First-principles data

r²SCAN+rVV10 gives Ba₂SrAl₂P₄ (space group C2/m) a shear modulus μ of 28.5 GPa, a modulus of elasticity of 71.2 GPa, a Poisson's ratio (μ) of 0.25, a theoretical density of 3.84 g/cm3, a K of 45.8 GPa and an A^U of 0.62.

DFT-r2SCAN gives MgNi₆Sn (space group P6̄m2) a shear modulus μ of 64.5 GPa, a modulus of elasticity of 171 GPa, a Poisson's ratio (μ) of 0.32, a theoretical density of 8.40 g/cm3, a K of 161 GPa and an A^U of 0.28.